The reaction O-GaEt2* + H2O → O-GaEt(OH)* + C2H6 (co-reactant's ligand exchange; following O-H* + GaEt3 → O-GaEt2* + C2H6; the grafted Ga is bonded to two O of the surface) on amorphous InGaZnO4 surface bearing 6.9 OH groups per nm² (1.16 nm² slab cell) was studied in ωB97M-V//r²SCAN+rVV10 (remark: r2SCAN+rVV10 missed its lab check on barriers; a lower path may exist; one patch of a glass that a learned potential made; other bonds change too), where its energy barrier measured from the adsorbed state equals 1.46 eV.

CCCHCHC(C)CC* → CHCHCC* + CCCC* on Ru(10-15) was studied in harmonic transition-state theory on RPBE//rev-vdW-DF2, where its log10 of the forward rate coefficient in s⁻¹ at 200 °C equals -1.4, its log10 of the forward rate coefficient in s⁻¹ at 300 °C equals 1.2, its log10 of the forward rate coefficient in s⁻¹ at 400 °C equals 3.1 and its common logarithm of the rate constant of the back reaction in s⁻¹ per site, at 300 °C and unit coverages equals 1.5.

A pair made of a C atom occupying an O lattice site and a Mg atom occupying a Si lattice site in alpha-quartz silica (P3221, #154) (charge -1, spin 1/2, about C1 symmetry, nucleus: Si with 4 O at 1.60 to 1.63 Å, 2.9 Å from the atom with the most spin) was studied in PBEsol on HSE06 geometries (remark: the isotropic part lacks core polarization), where its Fermi-contact hyperfine coupling a for silicon-29 equals -16.6 MHz and its anisotropic ²⁹Si hyperfine constant b (A∥ = a + 2b) equals -2.64 MHz.

the formation of CH4 and Si(OH)2(OSiH3)2 from Si(OH)(CH3)(OSiH3)2 and H2O in aqueous solution (non-ionized species at 1 mol·L⁻¹ in pure water, solvent not modeled explicitly) was studied in LC-ωPBE-D3(BJ)/SMD//B3LYP-D4 (remark: checked against only a few measurements), where its free-energy change ΔG from reactants to products at 25 °C equals -90.8 kJ/mol.

Within HSE06-D3(BJ)//r²SCAN+rVV10 with a ωB97M-V cluster correction, the etch step (*Si)3Si• + XeF2(g) → (*Si)3SiF + XeF(g) (the dangling bond taking F from XeF2) on mono-F-terminated Si(111), one F per top-layer Si (lateral cell area of 1.15 nm²) (remark: r2SCAN+rVV10 missed its lab check on barriers; no saddle was found; semilocal DFT tends to lower or remove radicals' barriers; the barrier from the intact adsorbed state is unknown) is found to have an overall barrier including desorption (largest rise from any state to a later one) of 0.12 eV.

As on O's site in monoclinic HfO2 (P21/c) (charge +2, spin 1/2, on the O site with 3 Hf at a mean 2.08 Å, about C1 symmetry, nucleus: Hf with 6 O at 2.02 to 2.29 Å and 1 As at 2.83 Å, 2.83 Å from the atom with the most spin) was studied in PBEsol on HSE06 geometries (remark: this charge is never the stable one; the isotropic part lacks core polarization), where its A_iso(¹⁷⁷Hf) equals 59.9 MHz and its dipolar ¹⁷⁷Hf hyperfine coupling constant T (A∥ = a_iso + 2T) equals 9.43 MHz.

A C atom (bonded to O and Co, and to Ni of the surface; one of 2 alike) of intact adsorbed CoCp(CO)2 on bare NiAl(110) (coverage 1.08 per nm²) was studied in r²SCAN ΔSCF on r²SCAN+rVV10 geometries (remark: its lab check passed, but had no case like this), where its C 1s core-level binding energy (CLBE, Fermi-level reference, aligned to one measured peak) equals 285.70 eV.

Within ωB97M-V//ωB97X-D3(BJ), the gas-phase DEA reaction RuF2Cl + e⁻ → RuFCl⁻ + F (remark: not checked against measurements) is found to have a thermodynamic threshold energy at 0 K of 0.99 eV.